Calculated properties

CuLaOS (P4/nmm) by DFT (PBE) => ΔE_f -2.04 eV per atom
ZnO (F-43m) by PBE+D3(BJ) => ΔE_f -1.45 eV per atom [experiment: ZnO (P63mc): formation enthalpy -348.11 kJ/mol (298 K)]
Ag2SnHfO4 (Cm) by MACE-MPA-0 (machine-learned potential) (remark: doubtful: it includes the strain energy of another functional's geometry) => ΔE_f -1.63 eV per atom
ordered Sn0.25Ge0.625Si0.125 (R3m) by r2SCAN+rVV10 (remark: doubtful: it includes the strain energy of another functional's geometry) => ΔE_f 0.07 eV per atom